interstitial O near the interface of amorphous Al2O3 on amorphous InGa3Zn2O8, 1.9 Å into the amorphous InGa3Zn2O8 from interface 1, bonded to 2 Ga + 1 Zn at charge +1, bonded to 1 Ga + 1 In + 1 Zn at charge -2 by HISS (remark: one site in one model; a metastable level in HSE06; the glass itself may hold the carrier; the defect moves or rebonds away from this site; its depth differs with its charge; the same calculation in HSE06 missed its lab check) -> transition level above valence band of amorphous InGa3Zn2O8 (0/-1) 3.14 eV
H2(a) → 2 H(a) over Ru(0001) predosed with F to 11.8 atoms/nm², 1.02 nm² cell by r2SCAN+rVV10//rev-vdW-DF2 (remark: the same calculation in rev-vdW-DF2 missed its lab check on clean surfaces' barriers) -> activation barrier from the adsorbed reactant 0.35 eV, reverse activation barrier from the separately adsorbed products 0.22 eV, energy of the transition state relative to the gas-phase reactant 0.30 eV
SiH2F2(ads) → SiHF2(ads) + H(ads) on the Ir(100) surface by rev-vdW-DF2 (remark: this method missed its lab check; it probably has a faster way to split; no saddle, as the path falls straight to the products; a reactant or product has no intact minimum) -> energy of the proposed path's top relative to the gas-phase reactant -0.23 eV
diamond cubic elemental silicon, germanium-lithium pair (Ge_Si–Li_i), charge +1, C3v symmetry, atom: the defect's Li, with 1 Ge and 9 Si as neighbours by RPBE at r2SCAN's lattice -> single-atom (Einstein) wavenumber (stiffest axis, with all other atoms held, 64-site cell, one k-point) 402 cm-1
amorphous ZnSnO3, reaction Sn-O + H2O → Sn-OH + H-O of one molecule with one Sn-O bond, at one 2.29 Å bond picked for a low product, with the attacked Sn bonded to 6 O, and the leaving O to 2 Zn and 2 Sn at angles of 97°, 102° and 133° to the bond by rev-vdW-DF2 on r2SCAN+rVV10 geometries (remark: barely checked against measurements; a learned potential made the glass; other bonds change too; probably about 0.2 eV too low, to judge by coupled cluster on molecules; the search is unsure in glasses with a metal; the attacked bond doesn't fully break) -> transition-state energy (relative to the free gas and the empty glass) 1.06 eV, activation barrier (from the molecule's lowest state beside the bond) 1.49 eV
amorphous In-Ga-Zn-O (In:Ga:Zn = 1:1:2), O atom (bonded to 1 In and 3 Zn; 3.10 Å from the defect) at an O vacancy (charge +2; the missing O was bonded to 2 In and 2 Zn; nearest metals Zn at 2.3 Å, In at 2.3 Å, In at 2.4 Å, Zn at 2.9 Å and Zn at 3.2 Å) by DFT (r2SCAN) (remark: not checked against measurements; a learned potential made the glass; includes a lasting rearrangement of the glass; without the cell's charged background, about 0.2 eV higher per unit of positive charge; with the core hole its sign may differ) -> initial-state O 1s binding-energy shift (relative to its element's mean in the defect-free film) 0.10 eV, initial-state O 1s binding-energy shift (relative to the same atom without the defect) 0.24 eV
wurtzite zinc(II) oxide, substitutional phosphorus on the oxygen site (PO), net spin 0 μB at charge +7 and 1 μB at charge +6 by DD-r2SCAN (remark: it has rearranged away from the named sites; the same atoms are lower as another defect; an unsure charge correction; such values missed their lab check) -> relaxation energy (charge +7, from the geometry of charge +6) 1.38 eV
an interstitial O2 molecule in amorphous In-Zn oxide (In:Zn = 1:5), at a site beside a void where it rests at charge 0 as a triplet O2 molecule, with O bonded to Zn at 2.33 Å, Zn at 2.38 Å, Zn at 2.41 Å, and O bonded to Zn at 2.23 Å, Zn at 2.45 Å, Fermi level at the conduction band minimum, against O2 gas by hybrid DFT (HSE06) (remark: a learned potential made the glass; not checked against measurements, and a related check on crystals missed; without dispersion; one site in one model) -> formation energy (charge -1) 1.26 eV, formation energy (charge -2) 1.06 eV
adsorbed CH3 on Mo(321) with preadsorbed C6H6 at 1.2 per nm², 1.67 nm² cell by RPBE//rev-vdW-DF2 (remark: the same calculation in rev-vdW-DF2 missed its lab check on clean surfaces; the clean surface's cell may differ in width) -> change in adsorption energy from the clean surface (positive if weaker) 0.07 eV
CdMg3Te4 (P-43m), substitutional silicon on the tellurium site (SiTe), an ordered alloy by hybrid DFT (HSE06) (remark: spin-orbit coupling matters here, and is left out; a charge may not be stable; the host's gap may be too narrow) -> transition level above valence band (+4/+2) 0.28 eV, transition level below conduction band (+4/+2) 2.47 eV
C interstitial near the nitrided SiO2/4H-SiC interface on the polar faces, 0.6 Å into the amorphous SiO2 from interface 2, the C face, (000-1), of 4H-SiC against nitrided SiO2, bonded to 1 C + 3 Si at charge +2, bonded to 1 C + 2 Si at charge -4 by TASK (remark: one site in one model; one charge is only metastable; includes a wider rearrangement of the stack; its depth differs with its charge; the same calculation in HSE06 missed its lab check) -> transition level above valence band of 4H-SiC (+1/0) -0.11 eV
baddeleyite-type hafnium dioxide, aluminum-yttrium pair (AlHf–YHf), charge -2, atom: Y with 7 O at 2.16 to 2.42 Å, part of the defect by DFT (r2SCAN) -> Bader charge of Y (ground state) 2.23 e
reaction AlI3* → AlI2* + I* on Al-terminated γ-TiAl(110) precovered with 3.7 CH3CH(CH3)O per nm², 1.37 nm² cell by RPBE//rev-vdW-DF2 (remark: the saddle has no imaginary mode on a rigid slab; the layer rearranges into a higher form than its reference, and a lower one may exist; the search may have missed a lower arrangement of the layer; the barrier may be too low, as DFT didn't follow the whole path; any barrier to entering the layer is left out; an earlier saddle may be higher) -> energy of the transition state relative to the gas-phase reactant 2.06 eV
H2O2-induced oxidation in water of the Si–Ge linkage in a SiH2(GeH3)–GeH3 cluster representing SiGe, 6 further explicit waters, etchant at 1 mol/L, multistep oxidation by ωB97M-V/C-PCM//B3LYP-D4 (remark: this method missed its lab check; the change with temperature is unreliable; ωB97M-V's barriers for Ge and SiGe are far above those from measured etch rates) -> log10 of the Eyring rate per bond in s⁻¹ (80 °C, 1 mol/L of etchant) -7.9
reaction Rh(C2H4)2(acac)* → Rh(C2H4)2* + acac* on Rh(211) precovered with 4.5 Si per nm², 1.78 nm² cell, acac: acetylacetonate by harmonic transition-state theory on RPBE//rev-vdW-DF2 (remark: may be too fast, as any rise to the separated fragments isn't counted) -> log10 of the forward rate constant in s⁻¹ (200 °C) 12.8, log10 of the forward rate constant in s⁻¹ (300 °C) 13.1, log10 of the forward rate constant in s⁻¹ (400 °C) 13.1, log10 of the reaction probability per collision from the gas (300 °C) -8.9
amorphous In-Ga-Zn-O (In:Ga:Zn = 2:3:1), Ga atom (bonded to 4 O; 3.51 Å from the defect) at an O vacancy holding two H (charge 0; as two H on metals; the missing O was bonded to 2 In and 1 Ga; nearest metals Ga at 1.8 Å, In at 2.1 Å, In at 2.5 Å, Ga at 3.0 Å and Zn at 3.0 Å) by HSE06 on r2SCAN geometries (remark: such values missed their lab check; a learned potential made the glass; the sign means little, as η is near 1) -> quadrupole coupling C_Q of ⁷¹Ga 13.2 MHz
monoclinic HfO2(001) film on an amorphous SiO2 substrate, O atom (bonded to 1 Si at 1.61 Å and 1 Hf at 2.00 Å with an angle of 130°; 4.9 Å from the defect's centre; 0.8 Å into the amorphous SiO2 from the interface) at an O vacancy with added 2 H (charge +2; 0.1 Å into the monoclinic HfO2 from the interface) in a stack by HSE06 ΔSCF (remark: atoms' shifts narrowly missed their lab check; one small model of the interface; includes this model's interface dipole) -> core-level O 1s binding-energy shift (relative to the mean line inside the monoclinic HfO2 without the defect) 0.62 eV
gas-phase dissociative ionization e⁻ + SnMe3(NMe2) → SnMe3 + NMe2⁺ (rearranged) + 2 e⁻ by r2SCAN-D4//ωB97X-D3(BJ) (remark: not checked against measurements) -> thermochemical threshold energy at 0 K 8.41 eV
HfZrO4 (hafnium zirconate) (Pc), strontium-vacancy pair (SrHf–VO), polar orthorhombic phase, Hf and Zr in alternate (001) planes, charge +1, spin 1/2, on the O site with 2 Hf and 1 Zr at a mean 2.11 Å, about C1 symmetry by DD-PBE0 on HSE06 geometries (remark: this charge is never the stable one) -> net spin on all the Hf atoms -0.01 electrons, net spin on all the O atoms 1.02 electrons, net spin on all the Sr atoms 0.01 electrons, net spin on all the Zr atoms -0.02 electrons
PtAl2 (platinum dialuminide) (Fm-3m), substitutional hafnium on the platinum site (HfPt) by RPBE on r2SCAN geometries (remark: not checked against measurements) -> solution energy (against bulk Hf and bulk Pt) 4.50 eV
a free-standing (110) film of 4 cation layers cut from α-PbO2-type (Pbcn) GeO2, indexed on a 4.3 × 5.3 × 4.8 Å cell, with 2 H2O taken up on each face per 33 Å² cell by one-shot HSE06 on r2SCAN+rVV10 orbitals and geometries (remark: the same calculation in r2SCAN+rVV10 missed its lab check) -> surface energy (mean of both faces, relative to the crystal and free H2O at 0 K) -0.37 J/m2, energy change from the bare film (per H2O taken up, negative if favorable) -1.698 eV
InGaZnO4 (indium gallium zinc oxide) (P2/m), nitrogen-zinc pair (NO–ZnGa), with its cations ordered, on the O site with 2 Ga + 2 Zn neighbours at a mean 1.99 Å, net spin 2 μB at charge 0 and 1 μB at charge -1, in a metastable form at charge -1 by DD-r2SCAN (remark: one charge is never the lowest (negative U); the pair isn't bound at some charges; such barriers missed their lab check, and real ones can be far lower) -> classical capture barrier from the configuration-coordinate curves (electron capture at charge 0) 0.35 eV, Marcus capture barrier (electron capture at charge 0) 0.49 eV, Marcus capture barrier (hole capture at charge -1) 0.25 eV
hexagonal La2O3 (P-3m1), Al on La's site next to Sr on La's site, charge -1, C1 but nearly Cs symmetry, local vibrational mode: the 3rd highest of 4 by RPBE at r2SCAN's lattice (remark: its lab check passed, but had no case like this) -> harmonic wavenumber 641 cm-1
a-Ga-Zn-O (cation ratio Ga:Zn = 1:2), Zn atom (neighbours O at 1.90, 1.95 and 2.06 Å; H at 1.66 Å; nearest metal Zn at 2.92 Å; 1.66 Å from the defect) at interstitial H (charge -1; as H on metal; nearest metals Zn at 1.7 Å, Ga at 1.7 Å, Zn at 2.7 Å, Zn at 3.0 Å and Zn at 3.1 Å) by r2SCAN ΔSCF (remark: not checked against measurements; a learned potential made the glass; usually not the lowest form at this charge; without the cell's charged background, about 0.2 eV higher per unit of positive charge) -> core-level Zn 2p binding-energy shift (relative to its element's mean in the defect-free film) -0.06 eV